Simulation summary

[LDA] ScCrW4 in No. 8, at 3 GPa: density of states within about 0.2 eV of the Fermi level = 0.717 states/eV per atom
[r2SCAN+SOC] WPt5 in No. 123, on the lattice of CrPt5: density of states within about 0.2 eV of the Fermi level = 1.046 states/eV per atom
[r²SCAN] Li2GaMnSe4 in P2/m, on the lattice of Li2ScMnSe4: density of states within about 0.2 eV of the Fermi level = 0.218 states/eV per atom, spin polarisation near the Fermi level = 96.95 %, largest spin moment on one atom = 4.046 μB
[r2SCAN+rVV10] TiSe2 in No. 166: density of states within about 0.2 eV of the Fermi level = 0.222 states/eV per atom, mean Fermi velocity = 3.491 10⁵ m/s
[HISS] AgCu2Al4 in No. 166, on the lattice of AgCu2Sn4: density of states within about 0.2 eV of the Fermi level = 0.303 states/eV per atom
[PBEsol] FeTi2Ga2 in No. 127, -3% biaxial strain in the (001) plane: density of states within about 0.2 eV of the Fermi level = 0.623 states/eV per atom, spin polarisation near the Fermi level = -1.61 %, largest spin moment on one atom = 1.467 μB, mean in-plane stress, positive in tension = -8.376 GPa
[r²SCAN] MnAlPb in P4/nmm, on the lattice of MnAlGe: density of states within about 0.2 eV of the Fermi level = 0.426 states/eV per atom, spin polarisation near the Fermi level = -23.60 %, largest spin moment on one atom = 1.995 μB
[PBEsol] Al5PAs4 in No. 166, +3.6% uniaxial strain along [0001]: density of states within about 0.2 eV of the Fermi level = 0.344 states/eV per atom, energy relative to the unstrained cell = 5.819 meV/atom, uniaxial stress, positive in tension = 3.167 GPa
[WC] Nb4InGaC2 in P-6m2: density of states within about 0.2 eV of the Fermi level = 0.451 states/eV per atom
[r²SCAN] Ti3PtSi4 in Pm, +1.5% uniaxial strain along [001]: density of states within about 0.2 eV of the Fermi level = 0.548 states/eV per atom, energy relative to the unstrained cell = 0.721 meV/atom, uniaxial stress, positive in tension = 1.175 GPa
[r²SCAN] A15 V3Si in Pm-3n, +2.25% shear strain between [110] and [001]: density of states within about 0.2 eV of the Fermi level = 1.405 states/eV per atom, energy relative to the unstrained cell = 1.100 meV/atom, shear stress = 1.456 GPa
[vdW-DF-cx] PdCu2F5 in No. 12 (remark: doubtful: the average over energy may be far from the value at the Fermi level itself, and can even change the other way): density of states within about 0.2 eV of the Fermi level = 0.413 states/eV per atom
[AM05] Au3Mg in No. 139, -1% uniaxial strain along [001]: density of states within about 0.2 eV of the Fermi level = 0.295 states/eV per atom, mean Fermi velocity = 11.64 10⁵ m/s
[SCAN] W5Cr4 in No. 139: density of states within about 0.2 eV of the Fermi level = 0.491 states/eV per atom
[r²SCAN] Ge4SiC5 in No. 8, +1.5% uniaxial strain along [010] (remark: doubtful): density of states within about 0.2 eV of the Fermi level = 0.075 states/eV per atom
[vdW-DF-cx] MoWIr2Co4 in No. 38: density of states within about 0.2 eV of the Fermi level = 0.842 states/eV per atom, spin polarisation near the Fermi level = 5.11 %, largest spin moment on one atom = 0.357 μB